With DFT-r2SCAN, we obtain for a (110)-oriented surface of Fe$_{2}$PtPd (P4/mmm) (film 7.6 angstroms in thickness) a computed band gap of 0.00 eV.

With MVS, we obtain for Pt$_{2}$Sn$_{2}$MoWS$_{12}$ (C2) a computed band gap of 0.26 eV.

Calculations on AgCuNiSn (R-3m) with HISS yield a computed band gap of 0.00 eV.

Calculations on a (100) film of CoCu2Al4 (about 12 Å thick (on the ordered crystal's own axes), with Mg for the outermost Al) with DFT-HSE06 yield a computed band gap of 0.00 eV.

With HSEsol, we obtain for a (110)-oriented surface of Ti$_{3}$GeC (Cmcm) (film 6.0 angstroms in thickness) a computed band gap of 0.00 eV.

With r2SCAN+SOC, we obtain for a (110)-oriented surface of Nb$_{4}$RhPt$_{3}$ (P4/mmm) (film 3.9 angstroms in thickness) a computed band gap of 0.00 eV.

With HISS, we obtain for a (110)-oriented surface of LiNi$_{2}$Si (Fm$\bar{3}$m) (film 3.9 angstroms in thickness) a computed band gap of 0.00 eV.

Calculations on the (101) surface of Co2Fe (I4/mcm) (6.8 Å film) with TASK yield a computed band gap of 0.00 eV.